Computed values

LAK gives OSSr₂ (No. 166) a theoretical Eg^dir of 3.489 eV.
B3LYP predicts that wurtzite GaN (P63mc) has a theoretical Eg^dir of 3.564 eV. Measurements on it find a band gap of 3.4 eV (hexagonal).